Computed values

According to ωB97M-V/SMD//B3LYP-D4 with no outer waters, aqueous-phase [Co(HO2)(H2O)5]+ (octahedral, quartet, ligand bound by 1 O, protonated at O; ligand, in any protonation state: peroxide) has a Wiberg bond order from Co to the ligand's O of 0.34, a lowest Wiberg bond order from Co to water of 0.13 and a highest Wiberg bond order from Co to water of 0.15.

At the r2SCAN+rVV10 level, the band of the Si-N stretch of NH2 bonded to Hf and Si (mixed with the motion of the slab's own bonds; 4 modes per cell) at the reacting site after the step N-HfCl3* + NH3 → N-HfCl2(NH2)* + HCl (earlier: HfCl4 binds at N-H and loses Cl as HCl) on β-Si3N4(0001) with surface densities of 6.0 nm⁻² for NH2 and 6.0 nm⁻² for NH (1.5 nm² surface cell) (remark: the product may have lower forms) shows a mean length of the stretching bonds of 1.757 Å and a Cartesian force constant between the bond's two atoms (along the bond) of 16.7 eV/Å².

According to PBE0-D3(BJ)/SMD//B3LYP-D4, the aqueous cleavage of the Si-Cl bond of Si(OSiH3)2(OH)-Cl (a cluster model of SiO2 with leftover Cl) by acid hydrolysis with H3O⁺ (extra explicit waters: 3, etchant: 1 M, mechanism: associative) (remark: this method missed its lab check; the change with temperature is unreliable; probably too high, as the hydronium must stay beside the bond) has a log10 of the Eyring rate per bond in s⁻¹ (80 °C, 1 mol/L of etchant) of 0.7 and a log10 of the Eyring rate per bond in s⁻¹ (160 °C, 1 mol/L of etchant) of 0.9.

At the ωB97X-D3(BJ) level, gaseous S(OH)(OEt)⁻ (doublet, rearranged, anion of: ethoxo(hydroxo)sulfur) shows a Hirshfeld charge on the S atom of -0.36 e and a Hirshfeld spin population on the S atom of 0.63.

At the r2SCAN-D4//ωB97X-D3(BJ) level, the gas-phase ligand exchange MoCp2Cl2 + AlH3 → MoHCp2Cl + AlH2Cl (remark: not checked against measurements) shows an activation enthalpy at 298 K (from separated reactants, singlet path) of -6.6 kJ/mol.

At the r2SCAN-D4//ωB97X-D3(BJ) level, the SeF3 + F⁻ channel of DEA to gaseous SeF4 (remark: not checked against measurements) shows a thermochemical threshold energy at 0 K of 0.58 eV.

At the PBEsol level, rutile TiO2 with 1 Al for Ti and 1 F for O in 8 formula units (lowest arrangement found, (101) film clamped to the lattice of MoO2, space group P1) (remark: not checked against measurements; for one orientation of the dopants) shows a calculated band gap of 2.3 eV.

At the r2SCAN level, Al solute at the Σ13 (431)/[-111] symmetrical tilt grain boundary of bcc Mo (Mo substitutional site, 2.3 Å off the boundary plane, 1 solute/1.01 nm²) (remark: this method missed its lab check) shows a segregation energy from a substitutional site in bulk Mo (negative if bound) of 0.06 eV.

At the r2SCAN level, Si3Ge (P-4m2) with a substitutional Al concentration of 3.8×10²⁰/cm³ (1.04% of Si lattice sites) (ordered alloy, periodic array of neutral dopants, site beside 2 Si and 2 Ge, at the undoped r2SCAN lattice, site symmetry mm2, no spin-orbit coupling) (remark: not checked against measurements; another form is close in energy, and other methods may prefer it) shows a Fermi level below the valence band edge (undoped host with as many holes in jellium) of 0.187 eV.

At the r2SCAN level, an O atom (bonded to 1 In, 2 Ga and 1 Zn; 3.15 Å from the defect) at an O vacancy holding one H (charge +1; as H on metal; the missing O was bonded to 2 In and 1 Ga; nearest metals Ga at 1.9 Å, In at 2.1 Å, In at 2.7 Å, In at 3.5 Å and In at 3.6 Å) in amorphous InGaZnO4 (remark: not checked against measurements; a learned potential made the glass; without the cell's charged background, about 0.2 eV higher per unit of positive charge; with the core hole its sign may differ) shows an initial-state O 1s binding-energy shift (relative to its element's mean in the defect-free film) of 0.10 eV and an initial-state O 1s binding-energy shift (relative to the same atom without the defect) of 0.16 eV.

At the r2SCAN level, an O atom (bonded to 1 In, 1 Ga and 2 Zn; 3.79 Å from the defect) at interstitial H (charge -1; as H on metal; nearest metals Ga at 1.7 Å, Zn at 1.8 Å, Ga at 2.2 Å, Ga at 2.6 Å and In at 3.5 Å) in amorphous In-Ga-Zn oxide (In:Ga:Zn = 1:3:6) (remark: such values missed their lab check; a learned potential made the glass; usually not the lowest form at this charge) shows a quadrupole coupling C_Q of ¹⁷O of 1.74 MHz and a field-gradient asymmetry η of 0.74.

At the transition-state theory on optB88-vdW//r2SCAN+rVV10 level, tetrakis(dimethylamido)titanium adsorbed on a full inhibitor layer of bis(dimethylamino)dimethylsilane (bound by SiMe2(NMe2)2 + H* → SiC4H12N* + C2H7N; 2.1 per nm²) on a-SiO2 slab with 4.1 surface OH per nm² (in-plane cell area 1.45 nm², pressure of the gas 10 Pa) (remark: not checked against measurements; one patch of a glass that a learned potential made; the slab has a lower form; with estimated vibrations) shows a log10 of the equilibrium fractional coverage by the intact molecule, ignoring reactions (250 °C) of -6.4.

At the r2SCAN+rVV10 level, one Na atom on free-standing monolayer GaS with one S vacancy in the upper face (where it lands from above) (remark: this method missed its lab check) shows a height above the sheet's mid-plane of 4.02 Å.

At the r2SCAN level, an O atom (neighbours Ga at 1.80 Å (which has 4 O), Zn at 1.86 Å (3 O), Zn at 1.91 Å (4 O); 2.9 Å from the defect) at interstitial H (charge 0; as H on metal; nearest metals Zn at 1.7 Å, Zn at 2.8 Å, Ga at 3.2 Å, Ga at 3.3 Å and Ga at 3.4 Å) in amorphous Ga-Zn mixed oxide with a molar Ga-to-Zn ratio of 2:1 (remark: a learned potential made the glass; this form is never the stable one in HSE06) shows a net s spin on the atom (in its PAW sphere) of 0.001 electrons and a net p spin on the atom (in its PAW sphere) of 0.045 electrons.

According to harmonic transition-state theory on rev-vdW-DF2, the reaction TiCl4* + Si* → TiCl3* + SiCl* on Si-terminated C54-TiSi2(111) precovered with 8.8 Si per nm² (supercell area of 1.36 nm²) (remark: this method missed its lab check on clean surfaces' barriers; the barrier may be too low, as DFT didn't follow the whole path; DFT didn't follow the whole path; may be too fast, as any rise to the separated fragments isn't counted) has a log10 of the forward rate constant in s⁻¹ (200 °C, per site at unit coverages) of 10.6, a log10 of the forward rate constant in s⁻¹ (300 °C, per site at unit coverages) of 10.9 and a log10 of the forward rate constant in s⁻¹ (400 °C, per site at unit coverages) of 11.0.

According to ωB97M-V/SMD//B3LYP-D4, In-As bond breaking by H2O in the water-solvated In(OH)2(H2O)-AsH2 cluster model of InAs (hydrolysis in pure water, 3 additional explicit water molecules) (remark: this method missed its lab check; includes the metal's uptake of water; the metal may hold too few waters) has an electronic energy of the reactant complex relative to the separated reactants of -71.2 kJ/mol, an electronic energy of the first transition state relative to the separated reactants (H transfer) of 51.3 kJ/mol, an electronic energy of the intermediate relative to the separated reactants (with the bond whole and no new group other than water on the metal) of -10.3 kJ/mol, an electronic energy of the second transition state relative to the separated reactants (In-As breaks) of 6.7 kJ/mol and an electronic energy of the product complex relative to the separated reactants of 6.0 kJ/mol.

At the transition-state theory on HSE06-D3(BJ)//r2SCAN+rVV10 level, Mo(C6H6)2 adsorbed on a full inhibitor layer of aniline (bound by aniline + OH* → C6H6N* + H2O; 4.5 per nm²) on a-Al2O3 slab with 7.2 surface OH per nm² (surface cell area 1.11 nm²) (remark: not checked against measurements; a structure isn't fully relaxed; one patch of a glass that a learned potential made; the slab has a lower form; with estimated vibrations) shows a Arrhenius activation energy of molecular desorption (250 °C) of 0.51 eV, a log10 of the rate constant of molecular desorption in s⁻¹ (150 °C) of 10.3, a log10 of the rate constant of molecular desorption in s⁻¹ (250 °C) of 11.5 and a log10 of the rate constant of molecular desorption in s⁻¹ (350 °C) of 12.3.

According to r2SCAN ΔSCF on HSE06 geometries, a Si atom (bonded to 4 Si at 2.31 to 2.54 Å; 2.5 Å from the defect's centre; 1.6 Å into the Si from the interface) at interstitial H (charge -1; 0.6 Å into the amorphous SiO2 from the interface) in a stack of SiO2 on Si(111) (remark: atoms' shifts narrowly missed their lab check; one small model of the interface; the frozen core made Si's shifts 12% too large in test molecules) has a core-level Si 2p binding-energy shift (relative to the mean line inside the Si without the defect) of -1.30 eV.

At the optB88-vdW//r2SCAN+rVV10 level, the reaction imidazole → N2C3H3* + H* (by N-H scission) on clean Cu(111) (surface cell area 0.88 nm²) (remark: not checked against measurements) shows a reaction energy (from the separated reactants to the adsorbed products, with the surface annealed) of -0.14 eV.

At the HSE06 level, interstitial Ta in HfZrO4 (space group P-1) (an ordered alloy, with the pure elements as reservoirs) (remark: a lower state may be missing; a hybrid suits this metal reservoir poorly; not checked against measurements) shows a formation energy with Fermi level in mid gap of 1.83 eV, a most stable charge with Fermi level in mid gap of 4 e, a formation energy with Fermi level at valence band top (charge +4) of -9.06 eV, a formation energy with Fermi level at valence band top (charge +3) of -6.04 eV, a formation energy with Fermi level at valence band top (charge +2) of -2.67 eV and a formation energy with Fermi level at valence band top (charge +1) of 1.39 eV.

According to PBEsol (partly with r2SCAN force constants) + T-matrix and Boltzmann transport, Hf_Ga in zinc-blende GaP (+1 charge state, 1 × 10²⁰ defects per cm³, excluding phonon scattering by free carriers) (remark: the same calculation in r2SCAN missed its lab check on dopants that give free carriers; the defect's scattering is probably a little low; from a small supercell, whose images affect the defect strongly) has a mean phonon-defect scattering rate from the force-constant change alone (0.5 THz) of 0.039 ns⁻¹, a mean phonon-defect scattering rate from the force-constant change alone (1 THz) of 0.75 ns⁻¹, a mean phonon-defect scattering rate from the force-constant change alone (1.5 THz) of 5.7 ns⁻¹, a mean phonon-defect scattering rate from the force-constant change alone (2 THz) of 33 ns⁻¹ and a mean phonon-defect scattering rate from the force-constant change alone (3 THz) of 55 ns⁻¹.

At the optB88-vdW//rev-vdW-DF2 level, adsorbed AlH2(acac) on the nickel (111) surface (acac: acetylacetonate) (remark: the same calculation in rev-vdW-DF2 missed its lab check; a bond is so stretched that an adsorbate may be little more than its pieces; a pose with a barely broken bond is lower; some starts fell apart, so it may be short-lived) shows an adsorption energy (negative if bound) of -2.08 eV and a formation energy (against Al(s), CH4(g), H2O(g) and H2(g)) of 1.81 eV.

At the optB88-vdW//rev-vdW-DF2 level, SiClI3* → SiI3* + Cl* on the Si-terminated CoSi2(111) surface (remark: the same calculation in rev-vdW-DF2 missed its lab check) shows an activation barrier from the adsorbed reactant of 0.91 eV and an energy of the transition state relative to the gas-phase reactant of 0.08 eV.

According to r2SCAN+rVV10, a free-standing (111) slab of polar orthorhombic (Pca21) ZrO2 with 5 cation layers (polar c axis, coverage of 4 HF per 46 Å² on each face) (remark: not checked against measurements) has a polar displacement in the film's middle as a share of the bulk's (along the bulk's direction) of 75 %, a polar displacement of the cations relative to the anions in the film's middle (in-plane magnitude) of 0.221 Å and a polar displacement of the cations relative to the anions in the film's middle (toward the positive face) of 0.065 Å.

According to HSE06, N_i–H_i in monoclinic HfO2 (space group P21/c) (N↑ − N↓ equivalent to 1 μB at q = -1 and 0 μB at q = -2, higher-lying local minimum at q = -2) (remark: one charge is never the lowest (negative U); the same atoms are lower as another defect) has a transition level above valence band (-1/-2) of 2.85 eV and a transition level below conduction band (-1/-2) of 2.87 eV.

According to ωB97M-V//ωB97X-D3(BJ), the gas-phase dissociative electron attachment e⁻ + RhH(chd) → Rh(chd) + H⁻ (chd: 1,3-cyclohexadiene) (remark: not checked against measurements) has a thermochemical threshold energy at 0 K of 2.19 eV.

At the PBEsol level, Fe_Ga in beta-Ga2O3 (octahedral Ga site, charge +2, 3 unpaired electrons) (remark: sensitive to a small gap between the defect's levels) shows an on-site force constant of Fe (softest direction) of 25.5 eV/Å², an on-site force constant of Fe (intermediate direction) of 27.9 eV/Å² and an on-site force constant of Fe (stiffest direction) of 30.7 eV/Å².

At the HSE06 on r2SCAN geometries level, an In atom (bonded to 5 O; 3.77 Å from the defect) at an O vacancy (charge +2; the missing O was bonded to 4 In and 1 Zn; nearest metals Zn at 2.2 Å, In at 2.5 Å, In at 2.6 Å, In at 2.7 Å and In at 2.8 Å) in amorphous In-Zn mixed oxide with a molar In-to-Zn ratio of 5:1 (remark: such values missed their lab check, which had only other elements; a learned potential made the glass) shows a quadrupole coupling C_Q of ¹¹⁵In of -325 MHz.

At the transition-state theory on rev-vdW-DF2//r2SCAN+rVV10 level, the reaction GeH4(g) + H* → GeH3* + H2(g) (exchange with a surface group; the molecule's Ge atom gives one of its own H atoms to the leaving group, and takes the surface's) at a surface Si atom on H-covered Si0.75Ge0.25(001)-(2×1) under −1.0% epitaxial strain, commensurate with Si (2.36 nm² supercell) (remark: not checked against measurements; a higher saddle may lie on the way; one random arrangement of the alloy; other bonds change too) shows a log10 of the rate of crossing the barrier in s⁻¹ (from the gas at 1 Torr, per free site, 400 °C) of -8.7, a log10 of the rate of crossing the barrier in s⁻¹ (from the gas at 1 Torr, per free site, 600 °C) of -5.6, a log10 of the rate of crossing the barrier in s⁻¹ (from the gas at 1 Torr, per free site, 800 °C) of -3.6 and a log10 of the rate of crossing the barrier in s⁻¹ (from the gas at 1 Torr, per free site, 1000 °C) of -2.1.

According to RPBE on r2SCAN geometries, Sc on Ni's site at the antiphase boundary on (112) in NiAl (space group Pm-3m) (with a shift of 1/2[11-1]) (remark: not checked against measurements; the reference site may not be converged; may be too low, as whole planes slid) has a segregation energy (on the site nearest the fault plane, negative if bound) of -1.169 eV.

At the PBEsol level, diffusion of the Ir vacancy in bulk IrAl (remark: the same calculation in r2SCAN missed its lab check) shows a migration barrier of 4.57 eV.

According to a mean-field microkinetic model on RPBE//rev-vdW-DF2 (worse than guessing on published processes), thermal ALD of CoAl on Al/Co-terminated CoAl(110) from CoCp(CO)2, then AlH3(N(CH3)3) (doses: 10 Pa for 2 s then 100 Pa for 10 s, with 5 s purges) (remark: this model missed its lab check; the model has no sink for the precursor's carbon, so any that stays limits growth; the cycles deposit an excess of the co-reactant's metal, with solid Al2O3 favoured; the co-reactant alone keeps depositing its own metal) has a net Al growth per cycle (100 °C) of 73 atoms/nm² and a net Co growth per cycle (100 °C) of 0.00 atoms/nm².